DFT results

Task: estimate the transition-state theory on rev-vdW-DF2//r2SCAN+rVV10 result for the reaction [C6H5O]* + Hf(NMe2)4 → NMe2* + [C6H5O]Hf(NMe2)3* (Hf(NMe2)4 = tetrakis(dimethylamido)hafnium) at a full inhibitor layer of phenol (bound by phenol → C6H5O* + ½ H2; 2.5 per nm²), less one molecule per cell, on clean Ru(0001) (lateral cell area 1.57 nm², under 10 Pa of gas) (remark: not checked against measurements; an unconfirmed saddle; with estimated vibrations).
Answer: log10 of the site-normalized net reaction rate in s⁻¹ at 150 °C, with competing channels neglected -6.6, log10 of the site-normalized net reaction rate in s⁻¹ at 250 °C, with competing channels neglected -6.6 and log10 of the site-normalized net reaction rate in s⁻¹ at 350 °C, with competing channels neglected -6.6

Task: estimate the transition-state theory on HSE06-D3(BJ)//r2SCAN+rVV10 result for MoCl5 adsorbed on a full inhibitor layer of octylphosphonic acid (bound by OctPO3H2 → OctPO3H2*; 4.5 per nm²), less one molecule per cell, on amorphous Al2O3 with 7.2 OH per 100 Å² of surface (supercell area of 1.11 nm²) (remark: not checked against measurements; one patch of a glass that a learned potential made; the reference layer relaxed to a lower form; the slab has a lower form; with estimated vibrations).
Answer: activation energy for molecular desorption from the Arrhenius equation at 400 °C 0.96 eV, log10(k_des/s⁻¹) for molecular desorption at 250 °C 7.2, log10(k_des/s⁻¹) for molecular desorption at 400 °C 9.3 and log10(k_des/s⁻¹) for molecular desorption at 550 °C 10.6